Compound & Symmetry & Case & measured & Method & Remark & Result \\
\hline
SrGa$_{4}$S$_{7}$ & No. 15 & - & - & PBEsol & - & heat of formation -0.95 eV/atom \\
NbNi$_{5}$ & No. 65 & - & - & r2SCAN & - & lowest zone-centre optic mode frequency (negative when imaginary) 160.8 cm^-1 \\
SiC & No. 58 & at p = 6 GPa & - & r2SCAN & - & lowest zone-centre optic mode frequency (negative when imaginary) 199.7 cm^-1 \\
Sr2AlNbO6 & I4/m & +2.4% uniaxial strain along [110], other dimensions held & - & BEEF-vdW & doubtful & E$_{strain}$ 5.099 meV/atom; uniaxial stress (+ tensile, − compressive) 5.720 GPa \\
InGaSe$_{2}$I$_{2}$ & No. 1 & - & - & GW (G0W0@r2SCAN) & - & computed band-gap energy 2.71 eV \\
CsNa$_{2}$Au$_{3}$Bi$_{2}$ & No. 166 & - & - & r2SCAN+SOC & - & heat of formation -0.37 eV/atom \\
Cd$_{2}$SnSe$_{2}$Te & No. 12 & - & - & TASK & - & density of states within about 0.4 eV of the Fermi energy 0.113 states/eV per atom \\
Zn$_{2}$In$_{3}$ & No. 164 & - & - & HSE06 & - & lowest zone-centre optic mode frequency (negative when imaginary) 55.65 cm^-1 \\
Ag$_{2}$ZrCl$_{6}$ & No. 148 & - & - & LDA & - & C$_{33}$ 44.78 GPa; C$_{44}$ 7.85 GPa; Poisson's ratio (Voigt–Reuss–Hill average) 0.367; longitudinal sound speed in the polycrystalline material 3.058 km s⁻¹; transverse elastic wave velocity in the polycrystal 1.403 km s⁻¹; Debye temperature from elastic wave velocities 167.0 K \\
B$_{3}$As$_{2}$Sb & No. 44 & ε$_{biax}$ = +1.2% in the (010) plane & - & r2SCAN & without LO-TO splitting & highest Γ-point phonon frequency 672 cm^-1 \\
hexagonal GaN & - & - & band gap = 3.4 eV (2H) & HISS & - & computed band-gap energy 4.05 eV \\
NbMo$_{7}$C$_{4}$ & No. 156 & - & - & r2SCAN & - & cell volume per atom 12.7 A^3/atom \\